- Hf2RuIr (space group Fm-3m, no. 225): GW (G0W0 from PBE) density of states within about 0.2 eV of the Fermi level 0.955 states/eV per atom, mean Fermi velocity 3.854 10⁵ m/s
- ScCuPb (space group P-62m, no. 189), -0.8% biaxial strain in the (10-10) plane: r²SCAN density of states within about 0.2 eV of the Fermi level 0.174 states/eV per atom, energy relative to the unstrained cell 1.348 meV/atom, mean in-plane stress, positive in tension -1.243 GPa
- beta-Mo2N: HSE density of states within about 0.2 eV of the Fermi level 0.527 states/eV per atom
- In3BP4 (space group R-3m, no. 166), at 6 GPa: LDA density of states within about 0.2 eV of the Fermi level 0.412 states/eV per atom
- B2 RhAl, +2% biaxial strain in the (110) plane, other dimensions held: HSEsol density of states within about 0.2 eV of the Fermi level 0.187 states/eV per atom, mean Fermi velocity 7.802 10⁵ m/s
- Zr2Pt3 (space group Cmcm, no. 63): SOGGA density of states within about 0.2 eV of the Fermi level 0.510 states/eV per atom
- Ta2CoAl3 (space group R-3m, no. 166): GGA-PBEsol density of states within about 0.2 eV of the Fermi level 0.791 states/eV per atom
- Li3SbSe4 (space group I4/mmm, no. 139): WC density of states within about 0.2 eV of the Fermi level 0.749 states/eV per atom